Calculated properties

Within DFT-r2SCAN, amorphous indium zinc oxide (In:Zn = 1:2 in atomic ratio) with interstitial oxygen (at a site where it rests at charge 0 as a peroxide ion, with O bonded to In at 2.18 Å, In at 2.23 Å, In at 2.32 Å, and O bonded to Zn at 2.02 Å, Zn at 2.05 Å, Zn at 2.27 Å) (remark: a learned potential made the glass; not checked against measurements, and a related check on crystals missed; a single hole may be bound too weakly; one site in one model; includes a lasting rearrangement of the glass; a lower form of another sort isn't counted) is found to have a transition level below conduction band (0/-1) of 0.20 eV, a transition level below conduction band (-1/-2) of 0.72 eV, a transition level above valence band (0/-1) of 0.62 eV and a transition level above valence band (-1/-2) of 0.10 eV.
Within DFT-HSE06, amorphous indium gallium zinc oxide (In:Ga:Zn = 1:4:1 in atomic ratio) with interstitial oxygen (at a site where it rests at charge 0 as a peroxide ion, with O bonded to Ga at 1.90 Å, Zn at 2.00 Å, and O bonded to Ga at 2.00 Å, Ga at 2.18 Å) (remark: a learned potential made the glass; not checked against measurements, and a related check on crystals missed; the RPA puts such levels lower in energy; one site in one model) is found to have a transition level below conduction band (0/-2) of 1.74 eV.